1. HfMoSe5 [I4mm]: WC DOS near E_F (about ±0.2 eV) 0.618 states/eV per atom